First-principles data

hydroxylated wurtzite ZnO(0001), with 5.6 bridging OH per nm², O atom (in C10H14InO4; bonded to C and In; one of 4 alike) of the adsorbed product of the step O-H* + In(acac)3 → O-In(acac)2* + Hacac, coverage 0.92 per nm² / r²SCAN ΔSCF on r²SCAN+rVV10 geometries (remark: not checked against measurements; the slab has an unscreened polarization field; the product may have lower forms) / core-level O 1s binding-energy shift (relative to O bonded to C and In in gaseous In(acac)3) -1.54 eV / initial-state part of the O 1s shift (relative to O bonded to C and In in gaseous In(acac)3) -0.66 eV / final-state (screening) part of the O 1s shift (relative to O bonded to C and In in gaseous In(acac)3) -0.88 eV